Calculated properties

Cs$_{2}$Pd(NO$_{3}$)$_{4}$ (P2$_{1}$/c) by r2SCAN meta-GGA => shortest N–O bond length 1.22 Å, shortest Pd–O bond length 2.01 Å, shortest Cs–O bond length 3.11 Å
Zn$_{3}$Rh$_{3}$O$_{8}$ (R$\bar{3}$m) by r2SCAN meta-GGA => shortest Zn–O bond length 1.96 Å, shortest Rh–O bond length 2.02 Å
CrPd$_{14}$Ga (P4/mmm) by r2SCAN meta-GGA => shortest Cr–Pd bond length 2.72 Å, shortest Pd–Ga bond length 2.72 Å, NN Pd–Pd separation 2.72 Å
Sr$_{4}$La$_{2}$Bi$_{3}$O$_{2}$ (I4/mmm) by r2SCAN+rVV10 => shortest La–O bond length 2.31 Å, shortest Sr–O bond length 2.55 Å, shortest Sr–Bi bond length 3.36 Å, shortest La–Bi bond length 3.41 Å
Zr$_{2}$Mn$_{3}$Ga (R$\bar{3}$m) by r2SCAN meta-GGA => shortest Mn–Ga bond length 2.61 Å, shortest Zr–Mn bond length 3.04 Å
C$_{2}$H$_{3}$N (ethanenitrile) (P2$_{1}$/c) by r2SCAN+rVV10 => shortest C–H bond length 1.09 Å, shortest C–N bond length 1.16 Å
Mg$_{3}$GaAs$_{3}$ (Pnma) by r2SCAN meta-GGA => shortest Ga–As bond length 2.46 Å, shortest Mg–As bond length 2.61 Å
NaSr2AcS4 (P2/m) by r2SCAN+rVV10 => shortest Ac–S bond length 2.96 Å, shortest Na–S bond length 2.96 Å, shortest Sr–S bond length 2.99 Å
RaSr$_{2}$Se$_{3}$ (P$\bar{3}$m1) by r2SCAN+rVV10 => shortest Sr–Se bond length 3.15 Å, shortest Ra–Se bond length 3.34 Å
Na2IrAgH6 (P-3m1) by r2SCAN meta-GGA => shortest Ir–H bond length 1.67 Å, shortest Ag–H bond length 2.23 Å, shortest Na–H bond length 2.40 Å
Rb$_{2}$Np$_{2}$S$_{5}$ (Cmce) by r2SCAN+rVV10 => shortest Np–S bond length 2.70 Å, shortest Rb–S bond length 3.28 Å
CaZnGe (P6$_{3}$/mmc) by r2SCAN meta-GGA => shortest Zn–Ge bond length 2.44 Å, shortest Ca–Ge bond length 3.21 Å, shortest Ca–Zn bond length 3.23 Å